Computed values

Crystal & Space group & Functional & Theoretical electronic band gap [eV] \\
\hline
BaBe2VF8 & R-3 & HSE06 & 4.7 \\
CsHgNiF6 & Imma & HSE06 & 3.3 \\
ZrIr4Zn2Sn & P4/mmm & HSE06 & 0.0 \\
V3(P2S6)2 & C2 & HSE06 & 0.8 \\
Sc2OBr2 & C2/m & r2SCAN+rVV10 & 0.3 \\
Li3In3CrCl8 & C2/m & HSE06 & 1.6 \\
Rb2ScInO4 & P-3m1 & HSE06 & 4.2 \\
Ba2Al2O5 & Imma & HSE06 & 4.2 \\
KNa2LiFe2Ti2Si8O24 & Cc & r2SCAN+U & 1.9 \\
Ti2FePt & P4/mmm & r²SCAN & 0.0 \\
Mg3Mo2O8(OH)2 & P21/c & r²SCAN & 4.5 \\
Cs2K4Cu2O5 & C2 & r2SCAN+U & 1.3 \\
Cd2TeSe & I-42d & HSE06 & 1.5 \\
MgFe2B4 & Immm & r²SCAN & 0.0 \\
Pt3AuSb8 & R-3 & r²SCAN & 0.0 \\
Cd2MnSe3 & Cc & HSE06 & 2.0 \\